First-principles data

NaKO (No. 156) / r²SCAN (remark: doubtful: it relaxed to a cell whose proportions differ from the given one's by over 8%) / volume per atom: 18 Å3/atom
RaMnSbF (P4/nmm) / GGA-PBEsol (remark: not the ground state) / volume per atom: 24 Å3/atom
Zn4Pt2Sr (No. 136) / SevenNet-l3i5 (machine-learned potential) / volume per atom: 19 Å3/atom
CoRhAs2S2 (P21) / DFT-LDA / volume per atom: 15 Å3/atom